Formula & Symmetry & System & Theory & Average outward breathing displacement of the defect's nearest neighbours [Å] & Maximum host-atom displacement [Å] \\
\hline
TaW & Pm-3m & neutral W vacancy, 32-atom cell & GGA-PBE & -0.063 & 0.063 \\